Computed values

Q: What does r²SCAN+rVV10 give for FrAuI2Cl (space group I4/mmm)?
A: The field gradient Vzz (Fr) is -2.18 ×10²¹ V/m², the field gradient's asymmetry (Fr) is 0.00, the field gradient Vzz (I) is 83.2 ×10²¹ V/m², the field gradient's asymmetry (I) is 0.05, the quadrupole coupling size (I) is 1384 MHz and the highest NQR line (I) is 415 MHz.

Task: estimate the r²SCAN result for Pd15Sn4Te (space group P4/mmm, #123).
Answer: absorption of a small sphere in water (400 to 700 nm) 14 μm²/μm³ and absorption of a small sphere in water (700 to 1350 nm) 3.0 μm²/μm³

Q: What does r²SCAN give for Ti3IrPtIn3 (space group P-6, #174)?
A: The magnetic moment is 0.01 μB per atom.

Task: estimate the HSE06 result for Li6Ni2O7 (space group P-1, #2).
Answer: calculated band gap 2.03 eV

Q: What does r²SCAN shifted to the HSE06 gap+SOC give for K2Pa2O5F2 (space group I4/mmm)?
A: The onset of direct absorption at 1 per μm is 4.85 eV, the calculated onset above band gap is 0.75 eV, the onset of direct absorption at 10 per μm is 5.58 eV, the direct absorption at 589 nm is 0.00 per μm and the efficiency of an ideal solar cell 0.5 μm thick by direct absorption is 0.0 %.

Task: estimate the r²SCAN+rVV10 result for C12H9AuCl3N3 (space group P-1, #2).
Answer: electrons per atom (filled shells, Au 5d) 9.0, band centre from the valence band top (filled shells, Au 5d) -4.42 eV, electrons per atom (filled shells, C 2p) 2.7, band centre from the valence band top (filled shells, C 2p) -5.32 eV, electrons per atom (filled shells, N 2p) 3.2 and band centre from the valence band top (filled shells, N 2p) -5.96 eV

Task: estimate the r²SCAN+rVV10 shifted to the HSE06 gap result for TlAuI3 (space group C2/m).
Answer: refractive index at long wavelengths 3.13, electronic permittivity 9.77, refractive index at 589 nm 2.15, birefringence at long wavelengths 1.143, birefringence at 589 nm 0.498 and onset of direct absorption at 1 per μm 1.00 eV

Q: What does r²SCAN give for Ti2PdPtIn2 (space group P-6m2, #187)?
A: The volume is 17.4 Å³ per atom.

Task: estimate the r²SCAN result for YGa3Al2 (space group P-3m1, #164).
Answer: calculated band gap 0.00 eV

Task: estimate the r²SCAN result for SrBe6ON4 (space group C2/c, #15).
Answer: formation energy -1.52 eV per atom

Task: estimate the r²SCAN result for Ta5GeB2 (space group I4/mcm, #140).
Answer: bulk modulus 249 GPa

Q: What does r²SCAN give for La4AgAu (space group P4/mcc)?
A: The volume is 31.7 Å³ per atom.

Task: estimate the r²SCAN+U+rVV10 result for Na2Cr3Cl8 (space group C2/m, #12).
Answer: hole mass (along c) 13 m_e

Q: What does r²SCAN+U give for CaPuGe2O7 (space group C2, #5)?
A: The quadrupole coupling size (Ge) is 26.0 MHz and the highest NQR line (Ge) is 4.30 MHz.

Q: What does r²SCAN+rVV10 give for Ba2CuSnS5 (space group Cmc21, #36)?
A: The hydrostatic bulk modulus is 35.7 GPa.

Q: What does r²SCAN shifted to the HSE06 gap+SOC give for Ca3PbF2 (space group Cmcm, #63)?
A: The calculated onset above band gap is 0.11 eV, the onset of direct absorption at 10 per μm is 1.48 eV, the direct absorption at 589 nm is 53 per μm and the efficiency of an ideal solar cell 0.5 μm thick by direct absorption is 28.7 %.

Q: What does r²SCAN give for Cr3Mn (space group P4/mmm)?
A: The colour CIELAB (L*) is 71, the colour CIELAB (a*) is 1, the colour CIELAB (b*) is -3 and the colour CIELAB (C*) is 3.

Task: estimate the r²SCAN result for TaNb2Ru3 (space group Pmma, #51).
Answer: plasma frequency 2.94 eV, rms Fermi velocity 3.96 ×10⁵ m/s, resistivity times mean free path 24.5 ×10⁻¹⁶ Ω m², lowest plasma frequency 1.96 eV, highest plasma frequency 3.50 eV and resistivity times mean free path along best axis 17.6 ×10⁻¹⁶ Ω m²

Q: What does r²SCAN give for Ti2NbPtN (space group P4/mmm, #123)?
A: The density is 9.39 g/cm³.

Q: What does r²SCAN give for YZr5In6 (space group Immm, #71)?
A: The elastic constant (C11) is 135 GPa, the elastic constant (C12) is 71.7 GPa, the elastic constant (C13) is 68.8 GPa, the elastic constant (C22) is 130 GPa, the elastic constant (C23) is 67.7 GPa and the elastic constant (C33) is 134 GPa.

Q: What does r²SCAN+U give for Sr6BiFe(BO3)6 (space group R-3, #148)?
A: The mean Bader basin volume (Sr) is 16.4 Å³, the mean Bader basin volume (Bi) is 17.3 Å³, the mean Bader basin volume (Fe) is 7.6 Å³, the mean Bader basin volume (B) is 1.6 Å³ and the mean Bader basin volume (O) is 14.9 Å³.

Q: What does r²SCAN give for LaAg2Sn2 (space group P21/m, #11)?
A: The width of hyperbolic range is 0.00 eV and the mean interband ε2 from 800 to 2500 nm is 30.

Task: estimate the r²SCAN+U result for NiFePa2O8 (space group I-4, #82).
Answer: site moments (Ni) -1.98 μB and site moments (Fe) 3.85 μB

Q: What does r²SCAN shifted to the HSE06 gap give for Ag4ZrS4 (space group I-42m, #121)?
A: The refractive index at 589 nm (across c) is 2.70 and the refractive index at 589 nm (along c) is 2.63.